{"compound": "KNaLaNbO5", "space_group": "P4/nmm", "system": "(100) surface, 5.8 Å film", "method": "MS0", "ionization potential [eV]": 5.2}